Computed values

| compound | space group | functional | remark | energy of mixing from ZrTaCoSi2 and ZrTaIrSi2 in the I-4m2 structure [meV/atom] |
|---|---|---|---|---|
| IrCoTa2Zr2Si4 | C222, no. 21 | GGA-PBEsol | doubtful: the cell and its end members may not have kept one structure | -3.564 |